With r²SCAN+rVV10, we obtain for the (01-12) surface of Sc2TiN3 (P-3m1) a WF of 2.52 eV.
With r²SCAN, we obtain for the (201) surface of NiPdTe (P4/nmm) (no spin) a WF of 4.69 eV.
Calculations on a D019 Fe₃Ga(0001) slab with r²SCAN yield a WF of 4.80 eV.
With r²SCAN, we obtain for a Zr₄AlC₂(001) slab (Cmcm, no. 63) a WF of 3.57 eV.
Calculations on the (105) surface of LiSc3O4 (I4/mmm) with r²SCAN+rVV10 yield a WF of 2.77 eV.
With r²SCAN, we obtain for the (211) surface of ZrNbTc2 (Fm-3m) a WF of 3.76 eV.
Calculations on a BaMg₅Ga₂(010) slab (Immm, no. 71) with r²SCAN yield a WF of 3.20 eV.
Calculations on a Ni₂ZnP(301) slab (Pnma, no. 62) (spin-unpolarized) with r²SCAN yield a WF of 4.68 eV.
With PBEsol, we obtain for a Re₂Al(110) slab (I4/mmm, no. 139) a WF of 4.76 eV.
Calculations on a TaPt₆Al(113) slab (P4/mmm, no. 123) with r²SCAN yield a WF of 5.10 eV.
With r²SCAN, we obtain for the (100) surface of VFe4 (Fmmm) a WF of 3.79 eV.
With r²SCAN, we obtain for an ordered Ta₀.₂₅Nb₀.₇₅(110) slab (Fm3̄m, no. 225) a WF of 4.63 eV.
With r²SCAN+rVV10, we obtain for a Lu₃Pd₄(101̄0) slab (R3̄, no. 148) a WF of 3.56 eV.
Calculations on a Mo₇Cr(011̄5) slab (R3̄m, no. 166) with r²SCAN yield a WF of 4.00 eV.
Calculations on a BaAgTe₂(102) slab (P4/nmm, no. 129) with r²SCAN yield a WF of 3.49 eV.
Calculations on a MoNiP₂(101̄2) slab (P6₃/mmc, no. 194) (spin-unpolarized) with r²SCAN yield a WF of 4.85 eV.
With PBEsol, we obtain for a Ta₅Si₃N(101̄2) slab (P6₃/mcm, no. 193) a WF of 4.12 eV.
Calculations on a Sr₄Ta₂Nb₄O₁₃(001) slab (I4/mmm, no. 139) with r²SCAN yield a WF of 2.01 eV.
With r²SCAN+rVV10, we obtain for a Pd₂BiTe(112̄2) slab (P6̄m2, no. 187) a WF of 4.47 eV.
With r²SCAN, we obtain for a VCr₂C(023) slab (Cmcm, no. 63) (spin-unpolarized) a WF of 4.64 eV.
Calculations on a Lu₂Au₂Sn(201) slab (P4/mbm, no. 127) with r²SCAN yield a WF of 3.83 eV.
Calculations on an Y₂Rh₃Al(213̄1) slab (R3̄m, no. 166) with r²SCAN+rVV10 yield a WF of 3.46 eV.
With r²SCAN, we obtain for a beta-Zr(100) slab a WF of 3.16 eV. As measured, Zr (β (bcc), Im-3m) has a work function of 4 eV (polycrystal).
With PBEsol, we obtain for a CsCl-type LiPd(210) slab (Pm3̄m, no. 221) a WF of 3.77 eV.
With r²SCAN, we obtain for the (105) surface of Fe3Co4 (I4/mmm) a WF of 4.57 eV.
With r²SCAN, we obtain for an In₂TeSe₂(0001) slab (R3̄m, no. 166) a WF of 5.82 eV.
Calculations on a Hf₂Ni₃Si(202̄5) slab (R3̄m, no. 166) (spin-unpolarized) with r²SCAN yield a WF of 3.90 eV.
With r²SCAN+rVV10, we obtain for a ScRu₂Sb(210) slab (Fm3̄m, no. 225) a WF of 3.85 eV.
Calculations on a LaNbN₂(112) slab (Pnma, no. 62) with r²SCAN yield a WF of 2.90 eV.
With r²SCAN, we obtain for the (20-1) surface of ScMo2O6 (P21/c) a WF of 4.99 eV.
With r²SCAN, we obtain for an ErTi₄N₆(130) slab (Cmcm, no. 63) a WF of 2.96 eV.
With LDA, we obtain for a Li₂Mg₂Cu(011̄5) slab (R3̄m, no. 166) a WF of 3.89 eV.